Mo₂TeSe₃ in P-6m2, #187
functional: r²SCAN+SOC
valence spin splitting: 80 meV
valence spin splitting coefficient α: 0.80 eV Å
conduction spin splitting: 4 meV

Be₂BiRbCl₈ in R-3, #148
functional: r²SCAN+SOC
valence spin splitting: 0.00 meV
valence spin splitting coefficient α: 0.00 eV Å
conduction spin splitting: 0.00 meV
conduction spin splitting coefficient α: 0.00 eV Å

Bi₂Ni₄Zr₂HfSb₂ in I-42m, #121
functional: r²SCAN+SOC
valence spin splitting: 44 meV
valence spin splitting coefficient α: 0.59 eV Å
conduction spin splitting: 0.00 meV
conduction spin splitting coefficient α: 0.10 eV Å

Fr₃B₁₂H₁₂Br in R-3m, #166
functional: r²SCAN+SOC
valence spin splitting: 0.00 meV
valence spin splitting coefficient α: 0.00 eV Å
conduction spin splitting: 0.00 meV
conduction spin splitting coefficient α: 0.00 eV Å

ThMgSe₃ in Cmcm, #63
functional: r²SCAN+SOC
valence spin splitting: 0.00 meV
valence spin splitting coefficient α: 0.00 eV Å
conduction spin splitting: 0.00 meV
conduction spin splitting coefficient α: 0.00 eV Å

SnAuYSeS₂ in Cmcm, #63
functional: r²SCAN+SOC
valence spin splitting: 0.00 meV
valence spin splitting coefficient α: 0.00 eV Å
conduction spin splitting: 0.00 meV
conduction spin splitting coefficient α: 0.00 eV Å

C₁₂H₁₀Br₂CdN₄S₄ in P2₁2₁2, #18
functional: r²SCAN+SOC
valence spin splitting: 4 meV
valence spin splitting coefficient α: 0.07 eV Å
conduction spin splitting: 0.00 meV

CaCs₂Br₃Cl in Immm, #71
functional: r²SCAN+SOC
valence spin splitting: 0.00 meV
valence spin splitting coefficient α: 0.00 eV Å
conduction spin splitting: 0.00 meV
conduction spin splitting coefficient α: 0.00 eV Å

La2AgGaTe5 in Cmc21
functional: r²SCAN+SOC
valence spin splitting: 0.00 meV
valence spin splitting coefficient α: 0.13 eV Å
conduction spin splitting: 33 meV
conduction spin splitting coefficient α: 0.83 eV Å

Ta₃LaO₉ in C2/m, #12
functional: r²SCAN+SOC
valence spin splitting: 0.00 meV
valence spin splitting coefficient α: 0.00 eV Å
conduction spin splitting: 0.00 meV
conduction spin splitting coefficient α: 0.00 eV Å

IrSiS in P21/c
functional: r²SCAN+SOC
valence spin splitting: 0.00 meV
valence spin splitting coefficient α: 0.00 eV Å
conduction spin splitting: 0.00 meV
conduction spin splitting coefficient α: 0.00 eV Å

NiO2 in P63/mmc
functional: r²SCAN+SOC
valence spin splitting: 0.00 meV
valence spin splitting coefficient α: 0.00 eV Å
conduction spin splitting: 0.00 meV
conduction spin splitting coefficient α: 0.00 eV Å

Na₂SeF₆ in P-31m, #162
functional: r²SCAN+SOC
valence spin splitting: 0.00 meV
valence spin splitting coefficient α: 0.00 eV Å
conduction spin splitting: 0.00 meV
conduction spin splitting coefficient α: 0.00 eV Å

AlC₃NS₂Cl₅ in P-1, #2
functional: r²SCAN+SOC
valence spin splitting: 0.00 meV
valence spin splitting coefficient α: 0.00 eV Å
conduction spin splitting: 0.00 meV
conduction spin splitting coefficient α: 0.00 eV Å

Cs2GaAlSe4 in C2
functional: r²SCAN+SOC
valence spin splitting: 0.00 meV
conduction spin splitting: 0.00 meV

Sr₄GeN₄ in C2/c, #15
functional: r²SCAN+SOC
valence spin splitting: 0.00 meV
valence spin splitting coefficient α: 0.00 eV Å
conduction spin splitting: 0.00 meV
conduction spin splitting coefficient α: 0.00 eV Å